Simulation summary

r2SCAN meta-GGA gives tetragonal In$_{6}$YLa [No. 123] a magnetic moment per atom of 0.0 μB per atom.
HSE06 hybrid DFT predicts that Ca2Ta2O7 [Imma] has a magnetic moment per atom of 0.0 μB per atom.
r2SCAN meta-GGA gives orthorhombic CuIr$_{2}$Sc$_{3}$ [No. 65] a magnetic moment per atom of 0.0 μB per atom.
r2SCAN meta-GGA predicts that orthorhombic Hg$_{4}$SeS$_{3}$ [No. 31] has a magnetic moment per atom of 0.0 μB per atom.